First-principles data

At the r2SCAN on r2SCAN+rVV10 geometries level, a free-standing rock-salt (Fm-3m) MgO(100) slab with 8 cation layers ((2×2) cell, 2 HCl(ads)/35 Å² on each side) (remark: not checked against measurements; sensitive to the arrangement of H) shows a magnitude of the difference between its faces' vacuum levels of 1.65 eV.